Simulation summary

GGA-PBEsol predicts that polar orthorhombic ZrO2 (space group 29) with cation-site Ca at 6.25% and compensating O vacancies on 3.12% of the O sublattice (stress-free, one Zr30Ca2O62 SQS, monodomain, 1 = long axis, 3 = polarization direction with fluorite as the nonpolar reference) (remark: not checked against measurements; the polar phase is strongly distorted) has an e33 piezoelectric coefficient of 0.24 C/m², an e31 piezoelectric coefficient of 1.17 C/m², an e32 piezoelectric coefficient of -0.88 C/m², an e15 piezoelectric coefficient of 0.20 C/m² and an e24 piezoelectric coefficient of 0.89 C/m².
BEEF-vdW + harmonic transition-state theory on rescaled rev-vdW-DF2 geometries and vibrations predicts that outward diffusion of H at the Ru(10-10) surface (1.4 H atoms/nm², from its most stable site up to 2.15 Å deep to that on the surface, no tunneling) has a log₁₀(k/s⁻¹) at 200 °C of 11.2, a log₁₀(k/s⁻¹) at 300 °C of 11.5 and a log₁₀(k/s⁻¹) at 400 °C of 11.8.
ωB97M-V/SMD//B3LYP-D4 predicts that the first intermediate in the aqueous cleavage of the Si-O bond of Si(OH)3-OSi(OH)3 (a cluster model of SiO2) by HF2⁻ with NH4⁺ (3 further explicit waters, etchant at 1 mol/L, its parts already together, associative path; at this point: adduct) has a Si-O Wiberg bond order (bond to the leaving group) of 0.57, an IAO atomic charge at the Si centre of 1.91 e, a partial charge on the leaving oxygen from intrinsic atomic orbital analysis of -1.05 e and a WBI of the newly formed Si–F bond of 0.48.
transition-state theory with Eckart tunneling on PBE0-D3(BJ)//ωB97X-D3(BJ) gives the gas-phase reaction HfI4 + Si(OCH3)(OSiH3)3 → Hf(OSi(OSiH3)3)I3 + CH3I (second reactant: a molecular model of a methoxy group; surface modeled: silica) (remark: not checked against measurements; another of the model's groups binds in the highest saddle, which may lie too low) a log10 of the bimolecular rate constant in cm³/(molecule·s) at 100 °C (high-pressure limit) of -34.4, a log10 of the bimolecular rate constant in cm³/(molecule·s) at 200 °C (high-pressure limit) of -30.7, a log10 of the bimolecular rate constant in cm³/(molecule·s) at 300 °C (high-pressure limit) of -28.3 and a log10 of the bimolecular rate constant in cm³/(molecule·s) at 400 °C (high-pressure limit) of -26.4.
rev-vdW-DF2 predicts that an ordered monolayer of the sulfonic acid C4H10O3S (R-SO3H → RSO3* + ½ H2, R = butyl) on pristine (110) facet of Mo (3.58 molecules/nm², 1 per cell) (remark: this kind of calculation missed its lab check) has a SAM thickness (uncoated surface's top atom to molecules' top atom, H atoms excluded) of 6.1 Å.
HSE06 hybrid DFT gives the vacancy–H complex (Vac_{Si}–H_{i}) in zinc-blende Si0.5Ge0.5 (atomically ordered alloy, global-minimum geometry for each charge state q) (remark: the spin is unsure; not checked against measurements) a formation energy relative to the unstrained crystal at -1.5% hydrostatic volume strain, charge -1, Fermi energy at the valence band edge of -61 meV, a formation energy relative to the unstrained crystal at +1.5% hydrostatic volume strain, charge -1, Fermi energy at the valence band edge of 43 meV, a ΔEf at -2% biaxial strain in the (001) plane, lowest-energy defect orientation, q = -1, EF = E_VBM of -290 meV, a ΔEf at +2% biaxial strain in the (001) plane, lowest-energy defect orientation, q = -1, EF = E_VBM of -161 meV, a change in defect formation energy at -1% strain under uniaxial stress along [110] for charge state -1, most favorable orientation, Fermi level at the VBM of -129 meV and a change in defect formation energy at +1% strain under uniaxial stress along [110] for charge state -1, most favorable orientation, Fermi level at the VBM of -53 meV.
r2SCAN meta-GGA gives iridium in Fm-3m, #225 (sheared along [11-2] on the (111) plane with hydrostatic pressure held at 4 GPa, remaining stresses relaxed, stress and strain referenced to the hydrostatically compressed crystal) (remark: past the first instability in r2SCAN) a bond length d of the most stretched Ir–Ir pair at a shear strain of 12.2% of 2.885 Å, a bond length d of the most stretched Ir–Ir pair at a shear strain of 14% of 2.916 Å, a bond length d of the most stretched Ir–Ir pair at a shear strain of 15.1% of 2.937 Å and a bond length d of the most stretched Ir–Ir pair at a shear strain of 17.5% of 2.982 Å.
r2SCAN on r2SCAN+rVV10 cells predicts that organosilicate glass (SiCOH) with CH2 as a quarter of its bridges (remark: the glass is a bond-switching model) has a static dielectric constant of 3.51 and an electronic dielectric constant of 2.25.
r2SCAN+rVV10 predicts that one NH3 molecule in organosilica glass (SiCOH) with Si:CH3 = 3:2 (model composition Si27C18O45H54) (bottleneck geometry for a single cell: centre to nearest atom of the empty glass 2.18 Å, shortest guest–glass separation H···H 2.12 Å) (remark: the glass is a bond-switching model) has a jump length across the barrier of 2.9 Å, a largest net host-atom displacement for the hop across the barrier of 1.0 Å, a migration energy Em for that individual jump from its shallower side, computed with coarser settings of 0.06 eV and a hopping barrier for that one jump from its deeper minimum, using coarser settings of 0.14 eV.
DD-PBE0 on HSE06 geometries gives interstitial H in wurtzite AlN in P63mc (charge 0, spin 1/2, about C3v symmetry, nucleus: Al with 4 N at 1.89 Å, 3.8 Å from the atom with the most spin, mean of 3 alike) (remark: this charge is never the stable one) a quadrupole coupling constant CQ(²⁷Al) of 1.55 MHz and a net spin within the atom's Voronoi cell of 0.003 electrons.
r2SCAN on r2SCAN+rVV10 geometries gives a surface N atom (bonded to 2 Si, and to Hf of the adsorbate; 1.4 Å below the adsorbate-free surface's top heavy atom) beside the adsorbed product of the step Hf-N-H* + WF6 → Hf-N-WF5* + HF (earlier: HfCl4 binds at N-H and loses Cl as HCl, then NH3 replaces the grafted group's Cl with NH2, releasing HCl (three times)) on β-Si3N4(0001) surface with 6.0 NH2 and 6.0 NH groups per nm² (surface coverage 0.67 nm⁻²) (remark: the product may have lower forms) a ground-state q_Bader(N) of -2.15 e and a Bader atomic charge q(N) in the core-hole final state, hole charge counted of -1.63 e.
r2SCAN + dilute-defect thermodynamics with r2SCAN vibrations gives a Hf self-interstitial (Hf_{i}) in AlHf in Cmcm, #63 (lowest-energy non-dumbbell interstitial found, in an open site) (remark: not checked against measurements) a log10 of the equilibrium defect concentration per lattice site at 400 °C in the stoichiometric crystal of -31.3, a log₁₀ of the thermal-equilibrium defect concentration per lattice site at 400 °C for an 0.2 at.% Al excess of -34.8 and a log₁₀ of the thermal-equilibrium defect concentration per lattice site at 400 °C for an 0.2 at.% Hf excess of -27.9.
PBEsol (partly with r2SCAN force constants) + T-matrix and Boltzmann transport gives a H interstitial defect (H_{i}) in monoclinic zirconium oxide in P21/c, #14 (defect charge +1, excluding free-carrier scattering, n_def = 1×10²⁰ cm⁻³, cell with a < b < c) (remark: the same calculation in r2SCAN missed its lab check on dopants that give free carriers; the defect's scattering is probably a little low; the host's anharmonic force constants fit less well than usual) a κL along a at 300 K of 10.0 W/(m·K), a b-axis lattice thermal conductivity κ_lat at 300 K of 12.0 W/(m·K) and a lattice thermal conductivity perpendicular to the ab plane at 300 K of 8.95 W/(m·K).
transition-state theory on optB88-vdW//r2SCAN+rVV10 predicts that the reaction Hf(NEtMe)4 → C12H31HfN4* + H* (by C-H scission; Hf(NEtMe)4 = tetrakis(ethylmethylamido)hafnium) at a full inhibitor layer of butanethiol (bound by BuSH → C4H9* + S* + ½ H2; 2.7 per nm²) on clean (110) surface of tungsten (lateral cell area 1.48 nm², under 10 Pa of gas) (remark: not checked against measurements; a product has no bond to the surface, and might desorb; the inhibitors move aside, over an unknown barrier; with estimated vibrations) has a log10 kr (reverse reaction, kr in s⁻¹) at 250 °C of 9.3.
HSE06 hybrid DFT predicts that Lu-doped wurtzite Ga0.75Sc0.25N with Lu on 12.5% of cation sites (fully relaxed, single Ga30Sc12Lu6N48 SQS, single domain) (remark: not checked against measurements) has a second-order elastic constant C11 of 272 GPa, a second-order elastic constant C12 of 139 GPa, a second-order elastic constant C13 of 122 GPa, a second-order elastic constant C33 of 202 GPa and a second-order elastic constant C44 of 81 GPa.
ωB97M-V/SMD//B3LYP-D4 with 12 explicit outer waters and a learned potential's vibrations predicts that the aqueous conversion of [Au(C2H4NO2)(H2O)] (linear, singlet, ligand bound by 1 amine N) to [Au(C2H5NO2)(OH)] (linear, singlet, ligand bound by 1 amine N, protonated at carboxyl O) (balanced by liquid water; ligand, in any protonation state: glycinate) (remark: not checked against measurements; unsure by about 10 kJ/mol) has a standard Gibbs free energy change at 25 °C of 15.0 kJ/mol.
ωB97X-D3(BJ) gives the gas-phase abstraction Ni(EtCp)2 + H → Ni(cyclo[C(CHCH3)CHCHCHCH])(EtCp) + H2 an entropy of reaction at 298 K and 1 bar of 8.1 J/(mol K) and a change in zero-point energy on reaction of -4.6 kJ/mol.
optB88-vdW//rev-vdW-DF2 predicts that the reaction SiI3CH3* → SiI2CH3* + I* on Si-terminated ZrSi2(021) (axes c < a < b) (remark: not checked against measurements) has a reaction energy E_rxn, non-interacting separate adsorbates of -1.71 eV.
DD-PBE0 on HSE06 geometries gives Si on Hf's site next to interstitial N in monoclinic HfO2 in P21/c (charge 0, spin 1/2, about C1 symmetry, nucleus: Hf with 7 O at 2.00 to 2.19 Å, 3.07 Å from the atom with the most spin) (remark: this charge is never the stable one) a net spin within the atom's Voronoi cell of 0.009 electrons.
r2SCAN+rVV10 predicts that one Mn atom on free-standing monolayer 1H-WS2 with one S vacancy in the upper face (remark: this method missed its lab check) has an E_bind at the most favourable binding site, free-atom reference, positive when bound of 3.22 eV, a relative energy of the permeation transition state (reference: isolated atom) of 2.25 eV, an energy of the Mn atom at its global minimum site, bulk Mn as reference of 0.23 eV, a saddle-point energy for Mn permeation through the sheet, relative to bulk Mn of 5.71 eV, an energy of the most strongly bound site measured from the adatom state on the pristine sheet of -2.59 eV and a saddle-point energy for permeation through the sheet, relative to an adatom on the pristine sheet of 2.88 eV.
GGA-PBEsol predicts that m-phase HfO2 (P21/c) containing scandium at 12.5% and niobium at 12.5% of all cations (zero stress, one Hf24Sc4Nb4O64 special quasirandom structure (SQS)) has a mean static relative permittivity at constant strain of 20.1, a smallest principal component of the clamped static dielectric tensor of 16.2, an intermediate principal static κ at fixed strain of 20.8 and a highest principal component of the static clamped-strain permittivity of 23.1.
r2SCAN+rVV10 gives Ir4/Cu(111) (putative global minimum, unreacted with the surface) (remark: this method missed its lab check; a larger cell may hold a lower, longer shape) an energy gain per atom on clustering of isolated adatoms (positive if clustering is favorable) of 1.52 eV, an energy cost of splitting off one atom as an isolated adatom of 2.61 eV, an energy per atom relative to the bulk metal of 1.87 eV, a cohesive energy per atom of the adsorbed cluster, including its bonding to the surface, vs. free atoms (positive = bound) of 5.71 eV and a binding energy relative to separate adsorbed clusters of 2 and 2 atoms (positive if bound) of 2.65 eV.
ωB97M-V//ωB97X-D3(BJ) gives the gas-phase fragmentation of SnH2(CF3)⁺ to H⁺ and neutral SnH(CF3) (remark: not checked against measurements) a reaction energy for dissociation at 0 K of 7.35 eV.
rev-vdW-DF2 with HSE06 band edges gives a Cu dopant on a W site (Cu_{W}) in tungstenite (tungsten disulphide) in P63/mmc, #194 (each chemical potential set to the energy per atom of the pure element) (remark: not checked against measurements) a formation energy ΔEf with the Fermi level at the center of the bandgap of 5.30 eV and a preferred defect charge q with the electron chemical potential at mid-gap of -1 e.